First-principles data

L12 TaIr$_{3}$ in Pm-3m, at 4 GPa; HISS; calculated energy gap 0.00 eV